r2SCAN+D3(BJ)+SOC predicts that CI3F (Pnma) has a V/N of 32.1 A^3/atom.